Computed values

orthorhombic Ni<sub>2</sub>BC [Amm2], m/n superlattice, m = 1, n = 1; DFT (r2SCAN); Θ<sub>D</sub> (elastic) 456.3 K
orthorhombic Zn<sub>4</sub>EuBaSi<sub>3</sub>Ge [Amm2], m/n superlattice, m = 1, n = 1; MACE-MPA-0 (machine-learned potential); Θ<sub>D</sub> (elastic) 302.4 K
trigonal ordered Mg<sub>0.5</sub>Zn<sub>0.5</sub>S [P3m1], m/n superlattice, m = 1, n = 1; hybrid DFT (HSE06); Θ<sub>D</sub> (elastic) 351.5 K
orthorhombic CdMg<sub>3</sub>Ca<sub>2</sub>Ba<sub>2</sub> [Fmmm], m/n superlattice, m = 1, n = 1; PET-OMat-S (machine-learned potential); Θ<sub>D</sub> (elastic) 197.8 K
rhombohedral IrCoLiSi [R-3m], m/n superlattice, m = 2, n = 2; DFT (PBEsol); Θ<sub>D</sub> (elastic) 504.8 K
tetragonal Cu<sub>3</sub>CoCd<sub>4</sub> [P4/mmm]; DFT (r2SCAN) (remark: doubtful); Θ<sub>D</sub> (elastic) 254.3 K
monoclinic Ca<sub>3</sub>Ba<sub>3</sub>S<sub>5</sub> [Cm], m/n superlattice, m = 1, n = 1; PET-OMAD-S (machine-learned potential); Θ<sub>D</sub> (elastic) 291.7 K
orthorhombic PtCoRuTa [Pmmm]; MACE-MPA-0 (machine-learned potential); Θ<sub>D</sub> (elastic) 411.9 K
Pt2Mo-type Ni<sub>2</sub>Mo; DFT (PBEsol); Θ<sub>D</sub> (elastic) 479.8 K
orthorhombic Ni<sub>4</sub>MoV [Pmmm], m/n superlattice, m = 1, n = 1; DFT (r2SCAN); Θ<sub>D</sub> (elastic) 481.6 K
trigonal Al<sub>2</sub>Au<sub>2</sub>Ni<sub>2</sub>ZrHf [P3m1], m/n superlattice, m = 1, n = 1; PET-OMat-S (machine-learned potential); Θ<sub>D</sub> (elastic) 303.6 K
monoclinic RuFeLa<sub>2</sub>Ge<sub>2</sub> [P2<sub>1</sub>/m], m/n superlattice, m = 2, n = 2; DFT (PBEsol); Θ<sub>D</sub> (elastic) 263.0 K
orthorhombic MgGeSbAs [I2<sub>1</sub>2<sub>1</sub>2<sub>1</sub>], m/n superlattice, m = 1, n = 1; PET-MAD-S 1.6 (machine-learned potential); Θ<sub>D</sub> (elastic) 251.3 K
Sr3Pb3Sn2O2 [R-3m], 1 + 1 superlattice; HISS; Θ<sub>D</sub> (elastic) 223.7 K
Sr4NiCo3 [Pmm2]; MACE-MPA-0 (machine-learned potential); Θ<sub>D</sub> (elastic) 212.0 K
monoclinic CrVMoTaC<sub>2</sub> [Pm], m/n superlattice, m = 1, n = 1; PET-OMat-S (machine-learned potential); Θ<sub>D</sub> (elastic) 527.9 K